Computed values

r2SCAN with half a core hole run on a-InGaZnO4 obtained at a quenching rate of 3 K ps⁻¹, O atom (neighbours Ga at 1.93 Å (which has 4 O), Ga at 1.98 Å (5 O), Zn at 2.06 Å (4 O), In at 2.33 Å (6 O); 2.44 Å from the defect) at an O vacancy (charge 0; the missing O was bonded to 1 In, 1 Ga and 2 Zn; nearest metals Zn at 1.4 Å, Zn at 1.7 Å, In at 2.3 Å, Ga at 2.7 Å and Ga at 3.1 Å), broadened by 1 eV, energy scale aligned to the experimental peak of ZnO (remark: such values missed their lab check; a learned potential made the glass; includes a lasting rearrangement of the glass) finished: leading-edge position of the O K-edge XAS at σ_abs = 0.25 Mb = 532.22 eV, center of gravity of the O K-edge absorption from 528 to 548 eV = 538.55 eV, oxygen K-edge absorption peak energy (1st of 2 peaks) = 534.4 eV, absorption peak position E_peak at the O K edge (peak 2 of 2) = 538.5 eV